Task: estimate the GGA-PBEsol result for the (010) surface of Ba3TcO6 in C2/m (9.0 Å film).
Answer: calculated bandgap 0.00 eV

Task: estimate the HSE06 hybrid DFT result for VTi4N4(001) surface in I4/m (6.3 Å film).
Answer: calculated bandgap 0.00 eV

Task: estimate the DFT-LDA result for Zn5Pd4Hf in P4/mmm.
Answer: calculated bandgap 0.00 eV

Q: What does vdW-DF3-opt2 give for Ga2S2Se in I41md?
A: The calculated bandgap is 2.22 eV.

Task: estimate the HSE06 hybrid DFT result for InAu12Si in R-3.
Answer: calculated bandgap 0.00 eV

Task: estimate the DD-r2SCANH result for AlGaBaSe4 in P4/nbm.
Answer: calculated bandgap 3.43 eV

Q: What does vdW-DF2 give for AuCu3V2 in Pm?
A: The calculated bandgap is 0.00 eV.

Task: estimate the HSE06 hybrid DFT result for In2PSb(110) surface in Amm2 (3.6 Å film).
Answer: calculated bandgap 0.00 eV